Compound  Symmetry  System  Theory  Remark  Formation enthalpy [eV per atom]
TaNbW$_2$O$_8$  Cmm2, orthorhombic  -  r²SCAN  -  -2.44
SnMoS$_4$  Cm, monoclinic  isolated sheet, 1 layer  PBE+D3(BJ)  -  -0.37
TiMoN2  P-6m2  -  GGA-PBEsol  doubtful: it includes the strain energy of another functional's geometry  -1.24
CaAsP$_2$  C2/m, monoclinic  -  r²SCAN  -  -0.68
GeSiO$_4$  Pmn2$_1$, orthorhombic  -  r²SCAN  doubtful: it includes the strain energy of another functional's geometry  -2.36
W$_2$MoSi$_6$  C222, orthorhombic  -  GGA-PBE  doubtful: it includes the strain energy of another functional's geometry  -0.29
La$_2$Mg$_5$Cd$_3$  C222, orthorhombic  -  PBEsol+D3(BJ)  doubtful: it includes the strain energy of another functional's geometry  -0.06
tetragonal AgInS$_2$  -  -  GGA-PBEsol  -  -0.43